Calculated properties

| compound | symmetry | system | method | remark | result |
|---|---|---|---|---|---|
| ZrGe$_2$O$_6$ | R3, No. 146 | no spin | r²SCAN+rVV10 | - | formation energy -2.4 eV/atom |
| MgCu2-type Al$_2$La | - | - | GGA-PBEsol | - | phonon-limited resistivity at 300 K along the best direction 48.93 μΩ cm; ratio of the highest to the lowest resistivity by direction 1.00; phonon-limited resistivity at 77 K by Ziman's formula 8.12 μΩ cm; rise of the phonon-limited resistivity with temperature at 300 K 0.36 % per K; Drude lifetime of the electrons at 300 K 7.2 fs; plasma energy in PBEsol 3.73 eV |
| ZrCu2Si2 | I4/mmm | - | r²SCAN | - | lowest plasma frequency of any direction 2.73 eV; highest plasma frequency of any direction 3.07 eV; root-mean-square Fermi velocity 4.70 10⁵ m/s; resistivity times mean free path 29.8 10⁻¹⁶ Ω m²; resistivity times mean free path, along the best axis 28.6 10⁻¹⁶ Ω m²; resistivity times mean free path, along the worst axis 32.5 10⁻¹⁶ Ω m² |
| Be$_2$CuTi | P4/mmm, No. 123 | - | r²SCAN+rVV10 | the magnetic order is undecided | largest atomic moment 0.60 μB; magnetisation 0.00 T; size of the spin polarisation at Fermi level 0.0 %; lead of parallel spins over the best other order -1.6 meV per magnetic atom |